When an O atom (bonded to 1 Ga and 3 Zn; 2.52 Å from the defect) at an O vacancy holding one H (charge +1; as H on metal; the missing O was bonded to 2 Ga and 2 Zn; nearest metals Ga at 1.8 Å, Ga at 2.1 Å, Zn at 2.4 Å, Zn at 2.4 Å and Zn at 3.5 Å) in amorphous ternary oxide containing gallium and zinc in a mole ratio of 1 to 1 is calculated with HSE06 on r2SCAN geometries (remark: such values missed their lab check; a learned potential made the glass), the ¹⁷O quadrupole coupling constant (C_Q) is -3.67 MHz.
We ran HSE06 hybrid DFT on a Fe-for-Ti substitution in anatase (TiO2) (net magnetization 4 μB (q = 0), 5 μB (q = -1)) (remark: the host also self-traps holes; such energies were too low in their lab check) and found that its vertical excitation energy from the VBM to the defect level, initial charge state 0 is 2.33 eV.
We ran RPBE//rev-vdW-DF2 on IrCl(CO)* ⟶ IrCl* + CO* on Al/Ir-terminated IrAl(110) with an I areal density of 4.9 atoms per nm² (A = 1.02 nm²) (remark: this method puts whole depositions too far uphill) and found that its reaction energy relative to isolated adsorbed species, without coadsorbate interactions is -0.16 eV.
We ran r2SCAN+rVV10 on the reaction O-H* + B(OEt)3 → O-B(OEt)2* + EtOH (first ligand exchange) on hydroxylated α-Al2O3(0001) slab carrying 15.3 bridging OH groups per square nanometre (simulation cell of area 1.37 nm²) and found that its vacuum-aligned highest occupied eigenvalue of the initial slab is -5.57 eV, its lowest unoccupied eigenvalue of the slab prior to the step (E_vac = 0) is -0.60 eV and its change in the slab's outward dipole per supercell on going from the initial surface to the saddle point is -0.10 e Å.
When gaseous Si(iPr)4 (name: tetraisopropylsilane) is calculated with G0W0@ωB97X-D3(BJ)//ωB97X-D3(BJ), the EB of occupied level 13 (numbered from the HOMO, degenerate levels grouped) is 16.3 eV, the EB of occupied level 14 (numbered from the HOMO, degenerate levels grouped) is 18.9 eV and the EB of occupied level 15 (numbered from the HOMO, degenerate levels grouped) is 19.8 eV.
When an O atom (bonded to 1 Ga and 3 Zn; 2.82 Å from the defect) at interstitial H (charge -1; as H on metal; nearest metals Zn at 1.6 Å, Zn at 1.7 Å, Zn at 2.5 Å, Zn at 3.0 Å and Ga at 3.0 Å) in amorphous ternary oxide containing gallium and zinc in a mole ratio of 1 to 5 is calculated with r2SCAN meta-GGA (remark: such values missed their lab check; a learned potential made the glass; usually not the lowest form at this charge; includes a lasting rearrangement of the glass), the ¹⁷O quadrupole coupling constant (C_Q) is 2.81 MHz and the asymmetry parameter of the nuclear quadrupole interaction is 0.52.
When a Ta-for-Au substitution in AuAl2 [Fm-3m, cubic] (chemical-potential range limited by precipitation of the pure elements or by vacancies forming spontaneously, without other compounds as competing phases) is calculated with r2SCAN meta-GGA (remark: not checked against measurements), the Ta impurity formation energy in the Au-rich limit, referenced to bulk Ta is 4.30 eV and the Ta impurity formation energy in the Al-rich limit, referenced to bulk Ta is 2.84 eV.
When the C–Ta complex (C_O–Ta_Hf) in ordered Hf0.5Zr0.5O2 [Pc, monoclinic] (ordered phase of the alloy, minimum-energy defect configuration at each q) is calculated with DD-r2SCAN (remark: not checked against measurements), the relaxation volume in charge state -1 with the Fermi level at the valence band maximum is 3.2 Å³, the relaxation volume of the defect with charge -1, electron chemical potential at the CBM is 1.1 Å³, the formation energy shift per percent of tensile biaxial (001) strain, q = -1, at EF = EV is -36 meV/% and the first derivative of the defect formation energy with respect to tensile strain, [100] uniaxial stress, q = -1, Fermi level pinned at the top of the valence band is 7 meV/%.
We ran BEEF-vdW on rev-vdW-DF2 geometries on an ordered monolayer of the sulfonic acid C12H26O3S (R-SO3H → RSO3* + H*, R = dodecyl, H* on a surface anion) on bare β-Ga2O3(010) (remark: not checked against measurements; the uncoated surface has a lower, rebuilt form; a small difference, which magnifies errors) and found that its reaction energy ΔEr per molecule inserted into the monolayer (from 1.46 to 2.91 molecules/nm², negative if downhill) is -2.9 eV and its reaction energy ΔEr per molecule inserted into the monolayer (from 2.91 to 4.37 molecules/nm², negative if downhill) is -2.4 eV.
When an O atom (neighbours Zn at 1.92 Å (which has 4 O), Zn at 1.95 Å (4 O), Zn at 1.96 Å (4 O), In at 2.13 Å (5 O)) in a-InGaZnO (In:Ga:Zn = 2:1:2) (defect-free, melt-quenched sample 5, broadened by 1 eV, energy scale aligned to the experimental peak of ZnO) is calculated with r2SCAN with half a core hole (remark: not checked against measurements; a learned potential made the glass), the X-ray absorption cross-section σ at O K-edge peak 1 of 4 is 1.00 Mb, the O K-edge absorption cross section at the 2nd of 4 peaks is 0.90 Mb, the σ_peak (O K-edge XAS, peak 3 of 4) is 0.87 Mb and the O K-edge XAS peak cross-section (peak 4 of 4) is 0.68 Mb.
We ran r2SCAN molecular dynamics on the recoil ejection of Ru from the surface of bare Ru(10-10) (kick along the outward normal to the Ru atom, which has 10 Ru-Ru bonds to the surface and lies 0.68 Å below the highest atom, 0.92 nm² cell at 0 K) (remark: this method missed its lab check on differences between elements' cohesive energies; r2SCAN probably overstates the slab's magnetism) and found that its threshold recoil energy is 8.65 eV and its threshold recoil energy / frozen-atom removal energy is 1.06.
When a Ni-for-Sn substitution in rutile SnO2 [P42/mnm, tetragonal] (charge +1, spin 1/2, about C2v symmetry, nucleus: Sn with 6 O at 2.05 to 2.11 Å, 4.13 Å from the atom with the most spin, mean of 4 alike) is calculated with PBEsol on HSE06 geometries (remark: the isotropic part lacks core polarization), the a_iso(¹¹⁹Sn) is 18.5 MHz and the anisotropic ¹¹⁹Sn hyperfine coupling constant b (A∥ = a + 2b) is -0.27 MHz.